DFT results

With HSE06, we obtain for a neutral Ru vacancy (VRu) in RuCo₂NiAl₄ (space group P4/mmm, no. 123) (32-atom cell, from the pure elements) (remark: doubtful: it includes the strain energy of another functional's geometry) a formation enthalpy of 3.2 eV.

Calculations on a neutral Ni vacancy (VNi) (site 1 of 3) in ordered LaNi₂Ge₀.₅Si₁.₅ (space group P4̄m2, no. 115) (30-atom cell, from the pure elements) with r²SCAN yield a formation enthalpy of 1.6 eV.

With PET-OMat-S (machine-learned potential), we obtain for a neutral Ga-on-P antisite (site 1 of 6) in Ga2AlP3 (space group P3m1) (36-atom cell, from the pure elements) a formation enthalpy of 2.5 eV.

With PET-OMAD-S (machine-learned potential), we obtain for a neutral Li interstitial in MgSc6HfN8 (space group C2/m) (48-atom cell, from the pure elements) a formation enthalpy of 2.1 eV.

Calculations on a neutral Ga-on-Pt antisite (GaPt) (4-fold site) in Sr₂IrPt₃Ga₄ (space group P4̄m2, no. 115) (30-atom cell, from the pure elements) with PET-OMAD-S (machine-learned potential) yield a formation enthalpy of 1.5 eV.

Calculations on a neutral Se vacancy (VSe) (site 2 of 3) in Pb₇S₄Se₃ (space group Cm, no. 8) (42-atom cell, from the pure elements) with PBEsol yield a formation enthalpy of 2.1 eV.

With r2SCAN+rVV10, we obtain for a neutral Al vacancy (site 5 of 5) in Ni2Al9 (space group P21/c) (44-atom cell, Al-rich) a formation enthalpy of 1.2 eV.

With MS1, we obtain for a neutral Ni vacancy (VNi) in NbNiSn (space group F4̄3m, no. 216) (24-atom cell, from the pure elements) (remark: doubtful: it includes the strain energy of another functional's geometry) a formation enthalpy of 1.1 eV.

Calculations on a neutral Sc vacancy (site 4 of 4) in YSc4AlN6 (space group Cm) (24-atom cell, from the pure elements) with SevenNet-0 (machine-learned potential) yield a formation enthalpy of 8.8 eV.

With PBEsol, we obtain for a neutral In vacancy (site 6 of 6) in In6P3As2Sb (space group P1) (36-atom cell, from the pure elements) a formation enthalpy of 2.4 eV.

Calculations on a neutral Ag vacancy (VAg) (site 2 of 2) in Ag₃Ni₃TeO₈ (space group C2/m, no. 12) (30-atom cell, from the pure elements) with HSE06 (remark: doubtful: it includes the strain energy of another functional's geometry) yield a formation enthalpy of 0.3 eV.

Calculations on a neutral Ti vacancy (site 2 of 3) in Ti5Mn4Co (space group P4/mmm) (40-atom cell, from the pure elements) with r2SCAN+rVV10 (remark: doubtful: it includes the strain energy of another functional's geometry) yield a formation enthalpy of 3.5 eV.